Calculated properties

Zr5S2 (C2/c, no. 15), (11-1) surface plane | DFT (r2SCAN) | surface formation energy: 1.50 J/m^2
TiSc2O5 (Cmcm, no. 63), (100) surface plane | DFT (r2SCAN) | surface formation energy: 0.96 J/m^2
InBiO2 (P6_3/mmc, no. 194), (20-21) surface plane | r2SCAN+rVV10 | surface formation energy: 0.99 J/m^2
Pd2Th3Ge4 (C2/m, no. 12), (40-1) surface plane | DFT (r2SCAN) | surface formation energy: 1.20 J/m^2
HfSe2S (P2_1/m, no. 11), (102) surface plane | DFT (r2SCAN) | surface formation energy: 0.13 J/m^2
Sb2Se2S (R-3m, no. 166), (0001) surface plane | r2SCAN+rVV10 | surface formation energy: 0.16 J/m^2
Mg2Ga (P-62c), (11-22) surface | DFT (r2SCAN) | surface formation energy: 0.74 J/m^2
Ir4SrB4 (P4_2/n, no. 86), (100) surface plane | DFT (r2SCAN) | surface formation energy: 1.51 J/m^2
Mg4Rh7P6 (Im-3m), (211) surface | DFT (r2SCAN) | surface formation energy: 1.39 J/m^2
SnTaTi2 (Fm-3m, no. 225), (331) surface plane | DFT (r2SCAN) | surface formation energy: 1.95 J/m^2
ordered Sn0.25Ge0.75Te (R3m, no. 160), (0001) surface plane | r2SCAN+rVV10 | surface formation energy: 0.42 J/m^2
BiNiO5As (P-1, no. 2), (100) surface plane | r2SCAN+U | surface formation energy: 0.53 J/m^2
GdCoAl4 (Pmma), (101) surface | DFT (r2SCAN) | surface formation energy: 1.56 J/m^2
IrLa4O7 (C2/m, no. 12), (20-3) surface plane | DFT (r2SCAN) | surface formation energy: 0.89 J/m^2
GaCr2V3 (P-3m1, no. 164), (10-10) surface plane, NM calculation | DFT (PBEsol) | surface formation energy: 3.03 J/m^2
double perovskite InBa2SbO6, (210) surface plane | DFT (r2SCAN) | surface formation energy: 1.33 J/m^2